Calculations on trigonal Al1 Ga2 In3 P6 (space group P3m1, No. 156) (+2.4% equibiaxial strain in (0001), other strain components zero) with GFN1-xTB (tight binding) yield an energy relative to the unstrained structure of 13.16 meV/atom and a mean in-plane normal stress in the tension-positive convention of 3.466 GPa.